Calculated properties

formula  symmetry  case  functional  mean distance from P to its 4 nearest neighbours [Å]
MgAsP  I2₁2₁2₁  superlattice period 1 + 1  HSE  2.451
Rb₂SrCaAsP  Pmm2  superlattice period 1 + 1  r²SCAN  2.984